We ran rev-vdW-DF2 on an ordered monolayer of the carboxylic acid C13H23F3O2 (R-COOH → RCOO* + H*, R = 12,12,12-trifluorododecyl, H* on a surface anion) on pristine m-HfO2(-111) (2.29 molecules per nm², 1 per cell) (remark: this kind of calculation missed its lab check) and found that its coating thickness t (highest atom of the surface before coating to highest atom of the monolayer, H ignored) is 8.8 Å.
When an ordered monolayer of the sulfonic acid C12H26O3S (R-SO3H → RSO3* + ½ H2, R = dodecyl) on bare Mo(110) (4.77 molecules per nm², 1 per cell) is calculated with rev-vdW-DF2 (remark: this kind of calculation missed its lab check), the coating thickness t (highest atom of the surface before coating to highest atom of the monolayer, H ignored) is 15.9 Å.
We ran rev-vdW-DF2 on an ordered monolayer of the alcohol C8H18O (R-OH → RO* + ½ H2, R = octyl) on bare Cu(111) (5.21 molecules per nm², 2 per cell) (remark: this kind of calculation missed its lab check) and found that its coating thickness t (highest atom of the surface before coating to highest atom of the monolayer, H ignored) is 10.7 Å.
We ran rev-vdW-DF2 on an ordered monolayer of the phosphonic acid C10H6F17O3P (R-PO(OH)2 → RPO3H* + ½ H2, R = 1H,1H,2H,2H-perfluorodecyl) on bare W(110) (2.36 molecules per nm², 1 per cell) (remark: this kind of calculation missed its lab check) and found that its coating thickness t (highest atom of the surface before coating to highest atom of the monolayer, H ignored) is 12.0 Å.
We ran rev-vdW-DF2 on an ordered monolayer of the thiol C6HF5S (R-SH → RS* + H*, R = pentafluorophenyl, H* on a surface anion) on bare α-Al2O3(0001) (3.41 molecules per nm², 2 per cell) (remark: this kind of calculation missed its lab check) and found that its coating thickness t (highest atom of the surface before coating to highest atom of the monolayer, H ignored) is 6.5 Å.